{"compound": "CsAs4N3O6", "space_group": "P6/mmm", "system": "+5.4% shear strain between [1-100] and [11-20]", "method": "GAM", "energy relative to the unstrained cell [meV/atom]": 6.136, "shear stress [GPa]": 1.924}
{"compound": "Bi2O3", "space_group": "P-421c", "system": "+1% uniaxial strain along [110]", "method": "DFT (r2SCAN)", "energy relative to the unstrained cell [meV/atom]": 0.234, "uniaxial stress, positive in tension [GPa]": 0.710}
{"compound": "PtSnO4", "space_group": "Cmmm, orthorhombic", "system": "biaxially strained by -0.75% in the (100) plane", "method": "SevenNet-l3i5 (machine-learned potential)", "energy relative to the unstrained cell [meV/atom]": 2.166, "mean in-plane stress, positive in tension [GPa]": -3.927}
{"compound": "Ta4SeS11", "space_group": "Pm, monoclinic", "system": "biaxially strained by -2% in the (010) plane", "method": "rev-vdW-DF2", "energy relative to the unstrained cell [meV/atom]": 6.905, "mean in-plane stress, positive in tension [GPa]": -3.019}